Within transition-state theory on HSE06-D3(BJ)//r2SCAN+rVV10 with a CCSD(T) cluster correction, the reaction O-GaEt2* + N2O → O-GaEt(OEt)* + N2 (oxidant's insertion; following O-H* + GaEt3 → O-GaEt2* + C2H6; the grafted Ga is bonded to one O and one OH of the surface) on OH-terminated α-cristobalite SiO2(101) with 4.9 OH nm⁻² as single silanols (slab area 1.63 nm² per cell) (remark: not checked against measurements) is found to have a log10 of the gas-surface reaction rate per available site (s⁻¹) at a reactant partial pressure of 1 Torr and 100 °C of -19.8, a log10 of the gas-surface reaction rate per available site (s⁻¹) at a reactant partial pressure of 1 Torr and 200 °C of -14.9, a log10 of the gas-surface reaction rate per available site (s⁻¹) at a reactant partial pressure of 1 Torr and 300 °C of -11.7, a log10 of the gas-surface reaction rate per available site (s⁻¹) at a reactant partial pressure of 1 Torr and 400 °C of -9.4, a log10(k_f/s⁻¹) at 100 °C starting from the adsorbed pre-reaction complex of -13.3 and a log10(k_f/s⁻¹) at 200 °C starting from the adsorbed pre-reaction complex of -7.8.